First-principles data

orthorhombic LiGaSSe (space group I212121) was studied in GGA-PBEsol, where its directionally averaged hole effective mass (harmonic mean) equals 0.483 m_e.
Ta2NbVO10 (space group Pm) was studied in GGA-PBE, where its directionally averaged hole effective mass (harmonic mean) equals 2.467 m_e.
Within PW91, rhombohedral Ba4GeSeTe4 (space group R3m) is found to have a directionally averaged hole effective mass (harmonic mean) of 0.556 m_e.
Pb3CdS4 (space group Pmmm) was studied in rSCAN, where its directionally averaged hole effective mass (harmonic mean) equals 0.121 m_e.
Within GLLB-SC, SnSi4Ge5 (space group I-4) (-1% uniaxial strain along [100]) is found to have a directionally averaged hole effective mass (harmonic mean) of 0.161 m_e.
Within r²SCAN, orthorhombic La2TiFeO6 (space group Amm2) is found to have a directionally averaged hole effective mass (harmonic mean) of 4.102 m_e and a largest atomic spin magnetic moment of 3.590 μB.
trigonal TiSnS2Se2 (space group P3m1) (on the lattice of HfSnS2Se2) was studied in PBE+D3(BJ) (remark: doubtful: the gap is so narrow that the bands may be inverted), where its directionally averaged hole effective mass (harmonic mean) equals 0.186 m_e.
rhombohedral Sc2AlGaO6 (space group R3) (+1.2% biaxial strain in the (0001) plane) was studied in GGA-PBE, where its directionally averaged hole effective mass (harmonic mean) equals 1.024 m_e, its E(ε) − E(0) equals 3.556 meV/atom and its mean biaxial stress (tension positive) equals 4.809 GPa.
Within r²SCAN, tetragonal LaBi2O4Cl (space group P4/mmm) is found to have a directionally averaged hole effective mass (harmonic mean) of 1.044 m_e.
Within PBE+D3, tetragonal Mg2ZnCdO4 (space group P-4m2) (-1% uniaxial strain along [110]) (remark: doubtful) is found to have a directionally averaged hole effective mass (harmonic mean) of 0.712 m_e.
2H-plumbous iodide (space group P-3m1) (-3.6% biaxial strain in the (0001) plane, other dimensions held) was studied in PBE+D3(BJ), where its directionally averaged hole effective mass (harmonic mean) equals 0.450 m_e, its E(ε) − E(0) equals 13.21 meV/atom and its mean biaxial stress (tension positive) equals -1.517 GPa.
Within PBE+D3, monoclinic Al2Ga2P3As (space group Pm) is found to have a directionally averaged hole effective mass (harmonic mean) of 0.301 m_e.